Simulation summary

| Crystal | Symmetry | System | Theory | Result |
|---|---|---|---|---|
| (100)-oriented tetragonal Cu$_{3}$Se$_{2}$ surface | P$\bar{4}$2$_{1}$m, No. 113 | 6.2 Å slab | PBEsol | electronic DOS in a window of about ±0.2 eV centered on the Fermi energy 0.716 states/eV per atom |
| (10$\bar{1}$0)-oriented trigonal ZnAl$_{2}$ surface | P$\bar{3}$m1, No. 164 | 9.7 Å slab | r2SCAN+D4 | electronic DOS in a window of about ±0.2 eV centered on the Fermi energy 0.336 states/eV per atom |
| Fe2CoO3 | - | (001) film, about 13 Å thick | PBEsol | electronic DOS in a window of about ±0.2 eV centered on the Fermi energy 0.642 states/eV per atom; spin polarisation in the vicinity of the Fermi level -90.82 %; maximum local spin moment 3.637 μB |
| tetragonal RuPd$_{4}$AlI$_{2}$ | I4/mmm, No. 139 | 2D form, 2L | LDA (VWN) | electronic DOS in a window of about ±0.2 eV centered on the Fermi energy 0.866 states/eV per atom |